Simulation summary

Formula & Symmetry & System & Method & Remark & Result \\
\hline
N$_2$ adsorbed on H-terminated Si(100)-(2×1) with one H per dimer atom & - & adsorbed without dissociation, 0.85/nm² & rev-vdW-DF2//r2SCAN+rVV10 & not checked against measurements & adsorbate binding energy E$_b$ (more negative = stronger binding) -0.10 eV \\
gaseous SiF3(SH) & - & name: trifluoro(sulfanyl)silane & ωB97M-V//ωB97X-D3(BJ) & not checked against measurements; spin-contaminated & VDE (anion optimizes to a loose complex of fragments) 3.21 eV \\
an extra Sb atom in amorphous Zr61Ni39 & - & relaxed from the largest voids, mean over sites & r2SCAN meta-GGA & not checked against measurements; a learned potential made the glass & solution energy referenced to bulk Sb -1.20 eV; dissolution energy at the saddle point of the lowest-barrier hop, relative to bulk Sb 0.06 eV \\
bixbyite-structure In$_2$O$_3$(111) surface hydroxylated with 3.4 bridge-bonded OH per nm² & - & reaction O-H* + ZnMe2 → O-ZnMe* + CH4 (first ligand exchange), lateral cell area of 1.78 nm² & HSE06-D3(BJ)//r2SCAN+rVV10 & not checked against measurements & adsorption energy before reaction (negative if bound) -1.06 eV; reaction energy with both reactants and products at infinite separation -0.83 eV; E$_{rxn}$ at the most stable site found (separated products vs. separated reactants) -1.47 eV; ΔE$_{rxn}$ from the separated reactants to the adsorbed products, prior to desorption -1.12 eV; desorption energy of the volatile product 0.29 eV \\
silicon dangling bond with two Si neighbors and one O neighbor, near the interface between Si(001) and SiO$_2$ & - & 1.2 Å into the Si from interface 1, total charge 0, reaction: Si-H + HF → Si-F + H2 & r2SCAN+rVV10 & one path at one site in one model; not checked against measurements & E$_{TS}$ − [E(neutral passivated site) + E(HF, gas)] 0.83 eV; energy of the final state with respect to the neutral passivated site alone and a free HF molecule -1.50 eV; ΔE(∞), reactants and products each at infinite separation -1.39 eV \\
HBr adsorbed on hydroxylated monoclinic ZrO$_2$($\bar{1}$11) with 4.5 × 10¹⁴ bridging OH per cm² & - & coverage 0.75 per nm², reacted: split into Br (on Zr) and H (on O), 1 Br-H bond opened & ωB97M-V//r2SCAN+rVV10 & not checked against measurements; other products may be lower & adsorption energy with surface reaction, referenced to the gas-phase molecule (exothermic negative) -1.92 eV \\
LaRu2As2 & I4/mmm & r2SCAN structure & HSE06 hybrid DFT & - & v$_F$ (Fermi-surface average) 6.65 ×10⁵ m/s \\
gas-phase dissociation Al(tBu)2 → Al(tBu) + tBu & - & - & PBE0-D3(BJ)//ωB97X-D3(BJ) & not checked against measurements & ΔE$_{diss}$(0 K) 1.34 eV \\
a-Al$_2$O$_3$ (7.2 OH/nm²) & - & tricarbonyl(trimethylenemethane)ruthenium adsorbed on a full inhibitor layer of ethanol (bound by EtOH + OH* → C2H5O* + H2O; 5.4 per nm²), slab cell with a surface area of 1.11 nm² & HSE06-D3(BJ)//r2SCAN+rVV10 & not checked against measurements; one patch of a glass that a learned potential made; the slab has a lower form & non-dissociative adsorption energy (negative if bound) -0.55 eV \\
a-Si$_2$N$_2$O with NH$_2$, OH and NH surface densities of 1.7, 3.4 and 3.4 nm⁻² & - & B2H6 adsorbed, lateral cell area 1.18 nm², under 10 Pa of gas & transition-state theory on ωB97M-V//r2SCAN+rVV10 & not checked against measurements; one patch of a glass that a learned potential made; the slab has a lower form & log10 θ$_{mol}$,eq (fractional, non-reactive) at 250 °C -7.3 \\
the reaction CCO* → CO* + C* on W(110) & - & - & harmonic transition-state theory on rev-vdW-DF2 & this method missed its lab check on barriers & decadic logarithm of the forward rate coefficient in s⁻¹ at 200 °C 4.9; decadic logarithm of the forward rate coefficient in s⁻¹ at 300 °C 6.5; decadic logarithm of the forward rate coefficient in s⁻¹ at 400 °C 7.6; log₁₀(k_−1/s⁻¹), reverse step, per site with θ = 1 for each reacting adsorbate, T = 300 °C 3.6 \\
adsorbate-free Mo(110) & - & C atom (bonded to H, O and 2 C) of intact adsorbed iPrOH, areal coverage of 0.89 per square nanometer & RPBE ΔSCF on r2SCAN+rVV10 geometries & not checked against measurements & core-level C 1s binding-energy shift (relative to C bonded to H, O and 2 C in gaseous iPrOH, after adding the adsorbate-free surface's work function) -1.01 eV \\
pristine (001) facet of monoclinic-phase HfO$_2$ & - & ordered monolayer of the thiol C11H24OS (R-SH → RS* + H*, R = 11-hydroxyundecyl, H* on a surface anion), molecular coverage 3.79 nm⁻², 1 per periodic cell & BEEF-vdW on rev-vdW-DF2 geometries & not checked against measurements & reaction energy per molecule relative to the uncoated surface and gas-phase molecules (negative = favorable) -1.68 eV \\
clean ruthenium (0001) surface & - & reaction HfCl4 → HfCl3* + Cl* at a full inhibitor layer of trimethylamine (bound by NMe3 → C3H8N* + ½ H2; 3.2 per nm²), lateral cell area 1.57 nm², under 10 Pa of gas & transition-state theory on optB88-vdW//r2SCAN+rVV10 & not checked against measurements; from a constrained structure, not a true saddle; the inhibitors move aside, over an unknown barrier; the top may be a constrained point on the way into the layer; with estimated vibrations & activation energy for reaction out of the adsorbed state from the Arrhenius equation at 250 °C 0.21 eV; log10 of the first-order rate constant for reaction of the adsorbed species, in s⁻¹, at 250 °C 10.1; log10 of the reverse rate constant in s⁻¹ at 250 °C -0.1; log10 of the reaction probability at 250 °C -1.9 \\
(111)-oriented CoSi$_2$ with a bare surface ending in the atomic planes Si, Co, Si & - & O atom (in CO; bonded to C) of reacted Co(CO)3(NO) (split into C2CoNO3 (on Co and Si) and CO (on Co)), areal coverage of 0.91 per square nanometer & r2SCAN ΔSCF on r2SCAN+rVV10 geometries & its lab check passed, but had no case like this; other products may be lower & O 1s core-level binding energy relative to E$_F$ (calibrated against one experimental peak) 531.96 eV \\
alpha-quartz SiO2 & P3221 & B on Si's site next to N on O's site, charge 0, spin 1, about C1 symmetry, nucleus: B with 3 O at 1.42 to 1.43 Å and 1 N at 1.63 Å, part of the defect, 1.63 Å from the atom with the most spin & r2SCAN on HSE06 geometries & the ground state is unsure; HSE06, which gave the structure, may spread the hole too far & boron-11 quadrupole coupling constant (QCC) 1.32 MHz; net unpaired spin inside the atomic Voronoi polyhedron -0.023 electrons \\
gas-phase dissociation LaMe2(OH)⁺ → LaMe(OH)⁺ + CH3 & - & - & ωB97M-V//ωB97X-D3(BJ) & not checked against measurements & 0 K dissociation energy 0.58 eV \\
RuAl & Pm-3m & F on Al's site & PBEsol + defect scattering theory & not checked against measurements & residual resistivity per atomic percent in the dilute limit 5.45 μΩ cm per at.% \\
wurtzite GaN & P63mc & As on N's site next to a vacancy of Ga, net spin 0 μB at charge -1 and 1 μB at charge -2 & DD-r2SCAN & the same atoms are lower as another defect; one charge is never the lowest (negative U) & (-1/-2) double acceptor level above the valence band 2.55 eV; (-1/-2) double acceptor level below the conduction band 1.14 eV \\
gaseous tungsten hexachloride (WCl6) & - & W atom (bonded to 6 Cl), isolated-molecule calculation & r2SCAN+rVV10 & - & length of the W–Cl bond 2.29 Å \\
a shorted capacitor of tetragonal (P4mm) BaTiO3 (001) between IrO2-ended SrIrO3(001) electrodes & - & 17 cation planes thick, ending in BaO, cubic perovskite SrIrO3 strained to fit the film, abrupt single-domain model & r2SCAN+rVV10 & not checked against measurements; a band edge is near the Fermi level in r2SCAN+rVV10, so carriers may spill into the film & normal component of the zero-field polarisation for the structure at the film's mid-thickness 18.5 μC cm⁻²; electric displacement at the centre of the film 17.3 μC cm⁻² \\
gas-phase dissociation isoprene⁺ → CH3C(CH2)CCH2⁺ + H & - & parent molecule: 2-methyl-1,3-butadiene & ωB97M-V//ωB97X-D3(BJ) & not checked against measurements & 0 K dissociation energy 2.88 eV \\
Y2Au2In & P4/mbm & r2SCAN structure & r2SCAN with spin–orbit coupling & - & v$_F$ (Fermi-surface average) 4.37 ×10⁵ m/s \\
c-BAs & - & H$_{\mathrm{As}}$, q = -1, spin 1/2, with off-center relaxation of H, phonon-electron scattering omitted & r2SCAN + T-matrix and Boltzmann transport & this method missed its lab check on dopants that give free carriers; leaves out scattering by the defect's spin or reorientation; rough, as it's largely extrapolated to long waves & k$_L$ (300 K, defect conc. 1e21 cm⁻³) 34.6 W m⁻¹ K⁻¹ \\
amorphous In-Ga-Zn-O (In:Ga:Zn = 3:1:1) & - & Zn atom (bonded to 5 O; 3.36 Å from the defect) at an O vacancy holding one H (charge +1; as H on metal; the missing O was bonded to 2 In and 1 Zn; nearest metals In at 1.8 Å, Zn at 1.9 Å, In at 2.1 Å, In at 3.3 Å and Zn at 3.4 Å) & LAK on r2SCAN geometries & such values missed their lab check; a learned potential made the glass; includes a lasting rearrangement of the glass & ⁶⁷Zn NQCC (C_Q) -14.0 MHz \\
low-density amorphous structure of InGaZnO$_4$ at 5.24 grams per cubic centimetre & - & In atom (bonded to 4 O; to 5 O without the defect; 2.55 Å from the defect) at an O vacancy (charge +2; the missing O was bonded to 2 In and 1 Ga; nearest metals In at 2.4 Å, Ga at 2.5 Å, In at 2.6 Å, Ga at 3.2 Å and In at 3.4 Å) & r2SCAN meta-GGA & such values missed their lab check, which had only other elements; a learned potential made the glass & ¹¹⁵In NQCC (C_Q) 335 MHz; asymmetry parameter of the nuclear quadrupole interaction 0.30 \\
zinc blende GaN with Be on 18.8% of the cation sites and compensating vacancies on 6.25% of the N sites & - & stress-free, one quasi-random Ga39Be9N45 cell & GGA-PBEsol & not checked against measurements & energy difference from the wurtzite phase, E − E$_{wurtzite}$ 41.7 meV per formula unit \\
initially bare cubic TaN(100), after adsorbing 15.6 Cl per nm² & - & removal of one surface atom as TaCl(g), 0.77 nm² cell & rev-vdW-DF2//r2SCAN+rVV10 & not checked against measurements; a rebuilt layer, which a real surface needn't reach; an upper bound; r2SCAN+rVV10's magnetism here may be an artefact; the slab may be too thin; the starting surface has a lower form & minimum removal energy over the sites sampled, any ligands coming from the surface 8.10 eV \\
the gas-phase reaction SiMe2Cl2 + HF → SiMe2FCl + HCl & - & - & r2SCAN-D4//PBE0-D3(BJ) & not checked against measurements; the barrier from the reactants' complex may be much higher & enthalpy of activation at 298 K (one step, relative to separated reactants) 98.4 kJ mol⁻¹ \\
TaF$_5$ adsorbed on the clean NiSi(010) surface, indexed in the Pnma setting with b shortest & - & adsorbed without dissociation, 0.89/nm² & r2SCAN+rVV10 & partly dissociated, with a bond stretched by over 18%; the thin slab distorts; at best metastable, as a reacted form is lower in r2SCAN+rVV10 & minimum Ta-Ni distance between adsorbate Ta and surface Ni 2.53 Å; minimum F-Ni distance between adsorbate F and surface Ni 2.21 Å; minimum F-Si distance between adsorbate F and surface Si 1.71 Å; maximum adsorption-induced Ta–F bond length change 0.378 Å \\
4H-SiC & P6$_3$mc & Ru$_{\mathrm{C}}$, polytype 4H, quasicubic carbon site, 1×10^20 charge-neutral defects per cm³, RTA solution at 300 K & r2SCAN + T-matrix and Boltzmann transport & this method missed its lab check & 50% accumulation frequency of the lattice thermal conductivity 4.7 THz; Λ$_{ph}$ at 50% cumulative κ$_{ph}$ 260 nm \\
the gas-phase ligand exchange Al(CH3)2Cl + Si2H6 → AlH(CH3)Cl + CH3SiH2SiH3 & - & - & transition-state theory with Eckart tunneling on PW6B95-D3(BJ)//ωB97X-D3(BJ) & not checked against measurements & log10(k$_∞$/cm³ molecule⁻¹ s⁻¹) at 100 °C -27.7; log10(k$_∞$/cm³ molecule⁻¹ s⁻¹) at 200 °C -25.0; log10(k$_∞$/cm³ molecule⁻¹ s⁻¹) at 300 °C -23.3; log10(k$_∞$/cm³ molecule⁻¹ s⁻¹) at 400 °C -22.0 \\